Calculated properties

KAu3SeS (P3m1) by r2SCAN+rVV10 → Au NQCC (absolute value) 505 MHz, highest ν_NQR(Au) 253 MHz
CoPt2 (Pnma) by DFT-r2SCAN → bare plasma frequency ωpl 3.96 eV, Fermi velocity vF (rms) 3.63 ×10⁵ m/s, figure of merit ρ0λ 13.3 ×10⁻¹⁶ Ω m², min. plasma freq. 3.66 eV, largest intraband plasma frequency 4.40 eV, figure of merit ρλ along the optimal transport axis 11.0 ×10⁻¹⁶ Ω m²
Sr6Al7O16 (I-43d), at 300 K by DFT-r2SCAN (remark: metallic, and in good metals electrons carry most of the heat; the lattice part leaves out scattering by electrons, so may be too high) → κph with boundary scattering for 100 nm grains 2.4 W/m-K, volumetric heat capacity at constant volume 1.88 MJ/(m³ K), heat-capacity-weighted phonon–phonon linewidth in per cent of frequency 2.0, force from third-order IFCs as % of that from second-order IFCs at classical thermal displacements 16
hexagonal MoS2 (P6_3/mmc) by r2SCAN with spin–orbit coupling → S_undoped(600 K) with DOS scattering 659 μV K⁻¹
ZrNb2Fe9 (R-3m) by r2SCAN with spin–orbit coupling → μ_orb of Zr (spins ∥ c) -0.018 Bohr magnetons, Zr orbital moment for magnetization along the a axis -0.013 Bohr magnetons
tetragonal Au2BiLa5 (I4/mcm) by DFT-r2SCAN → gold electric field gradient (Vzz) -6.51 ×10²¹ V/m², quadrupole asymmetry parameter for gold 0.98, Au NQCC (absolute value) 86.1 MHz, highest ν_NQR(Au) 49.4 MHz
tetragonal Au3Ga4IrLa2 (P-4m2) by DFT-r2SCAN → iridium electric field gradient (Vzz) -8.73 ×10²¹ V/m², quadrupole asymmetry parameter for iridium 0.00
rhombohedral AsInSeZn (R3m) by r2SCAN+rVV10 → F_vib(200 K) -2 meV/atom
pyrite FeS2 (Pa-3), on the r2SCAN structure by G0W0 and the Wannier-Mott model, for the lowest exciton, which may be dark or indirect (remark: with the binding by the Wannier–Mott model) → computed optical gap 0.99 eV
hexagonal As2CaIn2 (P6_3/mmc) by r2SCAN+rVV10 and r2SCAN → polaronic hole mass 0.12 m_e
cubic FeS2(100) with a tetragonal AlInP2(001) [zincblende (100)] overlayer by r2SCAN+rVV10 with HSE06 band edges (remark: this method missed its lab check) → valence band offset of AlInP2 with respect to FeS2 1.12 eV, conduction band offset of AlInP2 with respect to FeS2 1.07 eV
trigonal Ba3BiHf2O9 (P-3m1) by DFT-r2SCAN → average electron effective mass 14.00 m_e
Pt in contact with In2AsP(001) by r2SCAN with HSE06 band edges (remark: this method failed a lab check: a barrier's change between two contacts on one III–V crystal; this method failed a lab check: a barrier's change between two nitrides or other such compounds on Si or Ge) → n-type Schottky barrier height -0.01 eV, p-type Schottky barrier height 0.77 eV
monoclinic MnTiV4 (C2/m) by r2SCAN with spin–orbit coupling → Mn orbital moment for magnetization along the b axis 0.006 Bohr magnetons, orbital magnetic moment of titanium with spins along [0.70 0 1] -0.006 Bohr magnetons, orbital magnetic moment of manganese with spins along [0.70 0 1] 0.007 Bohr magnetons
monoclinic Ge2La2Mn2N (C2/m) by DFT-r2SCAN (remark: With all its spins parallel, the crystal lies 152 meV per spin above this order in r2SCAN, which is far more than in the model. So its spins don't follow the model, and none of these values can be relied on) → Weiss temperature 791 K
monoclinic BiIrP (P2_1/c) by DFT-r2SCAN → iridium electric field gradient (Vzz) 11.5 ×10²¹ V/m², quadrupole asymmetry parameter for iridium 0.58, Ir NQCC (absolute value) 227 MHz, highest ν_NQR(Ir) 120 MHz